Compound & Space group & Case & Method & Remark & Defect formation energy [eV] \\
\hline
CaMg$_{4}$Rh & Pmma & neutral O$_{\mathrm{i}}$ defect, 48 atoms per supercell, pure elements as reference & DFT-PBEsol & - & -4.62 \\
BaZn2Bi2 & I4/mmm & neutral Ba interstitial, 25-atom cell, from the pure elements & DFT-r2SCAN & doubtful & 1.91 \\
Mg2LaPt2 & P4/mmm & neutral Mg vacancy, 30-atom cell, from the pure elements & DFT-HSE06 & doubtful: it includes the strain energy of another functional's geometry & 1.55 \\
Cd$_{2}$OTe & I$\bar{4}$2d & neutral V$_{\mathrm{Cd}}$ defect, 32 atoms per supercell, pure elements as reference & r2SCAN-L & doubtful: it includes the strain energy of another functional's geometry & 2.14 \\